Cu2GaAlO4 (Pnnm), (001) surface, 5.8 Å film by DFT-PBEsol → surface energy γ 1.16 J/m²
Nb2Cr2CN(110) (P4mm), 4.3 Å thick film by DFT (LDA) (remark: doubtful) → surface energy γ 2.42 J/m²